K2Sm2NpSe6 (space group C2/m)
functional: r2SCAN+rVV10
electron effective mass along [010]: 2.1 m_0
electron effective mass along the a axis: 5.4 m_0